Crystal & Space group & System & Theory & avg. 1NN radial relaxation around the defect (+ outward, − inward) [angstrom] & Largest atomic shift in the host crystal [angstrom] \\
\hline
TiNbSi4 (titanium niobium silicide) & Amm2, No. 38 & neutral Ti-on-Si antisite (TiSi) (site 3 of 4), 30-atom supercell & DFT (PBE) & 0.051 & 0.134 \\